At the HSE06 ΔSCF on r²SCAN+rVV10 geometries level, a surface O atom (bonded to Si, and to Hf of the adsorbate; 0.3 Å below the adsorbate-free surface's top heavy atom) beside the adsorbed product of the step Hf-O-H* + SiH(NMe2)3 → Hf-O-SiH(NMe2)2* + HNMe2 (earlier: HfCl4 binds at O-H and loses Cl as HCl, then H2O replaces the grafted group's Cl with OH, releasing HCl (three times)) on α-cristobalite SiO₂(101) with 4.9 Q³ silanols/nm² (surface coverage 0.61 nm⁻²) (remark: its lab check passed, but had no case like this; the product may have lower forms) shows a core-level O 1s binding energy (from the vacuum level of the adsorbate-free surface, calibrated to one measured line) of 536.83 eV and a core-level O 1s binding-energy shift (relative to the substrate's own line) of -1.12 eV. According to r²SCAN ΔSCF on r²SCAN+rVV10 geometries, a surface O atom (bonded to Hf, and to Si of the adsorbate; accepting an H bond from O; level with the adsorbate-free surface's top heavy atom) beside the adsorbed product of the step O-H* + SiMe3(NMe2) → O-SiMe3* + HNMe2 on amorphous HfO₂ surface at a coverage of 6.7 OH per nm² (surface coverage 0.84 nm⁻²) (remark: its lab check passed, but had no case like this; one small patch, and a learned potential made the glass; the product may have lower forms) has a core-level O 1s binding energy (from the vacuum level of the adsorbate-free surface, calibrated to one measured line) of 534.89 eV, a core-level O 1s binding-energy shift (relative to the substrate's own line) of 0.54 eV, an initial-state part of the O 1s shift (relative to the substrate's own line) of -0.19 eV and a final-state (screening) part of the O 1s shift (relative to the substrate's own line) of 0.73 eV. At the PBEsol ΔSCF on r²SCAN+rVV10 geometries level, a surface O atom (bonded to H and 2 Al; donating an H bond to O; 2.5 Å below the adsorbate-free surface's top heavy atom) beside intact adsorbed GaMe3 on amorphous Al2O3 with 7.2 OH per nm² (coverage 0.90 per nm²) (remark: its lab check passed, but had no case like this; one small patch, and a learned potential made the glass; the surface is metastable, as it has a lower form; a bond of the surface opens) shows a core-level O 1s binding energy (from the vacuum level of the adsorbate-free surface, calibrated to one measured line) of 537.83 eV and a core-level O 1s binding-energy shift (relative to the substrate's own line) of 1.79 eV.